compound	case	functional	remark	reaction energy for separately adsorbed reactants and products [eV]
detachment of a ligand from Ir(acac)3* to form Ir(acac)2* and acac* on the (100) facet of iridium	acac: acetylacetonate	RPBE//rev-vdW-DF2	this method puts whole depositions too far uphill	-1.36
elementary step Si3H8* → SiH3SiH2* + SiH3* on the Si-terminated C54-TiSi2(111) slab bearing 4.4 CH3CH(CH3)O species per nm²	in-plane cell area 1.36 nm²	rev-vdW-DF2	not checked against measurements; the surface itself rearranges; the layer rearranges into a lower form than its reference; an adsorbed state may be short-lived; it may split as it lands; the layer rearranges into a higher form than its reference, and a lower one may exist; the layer has a lower arrangement that the search missed; the search may have missed a lower arrangement of the layer	1.20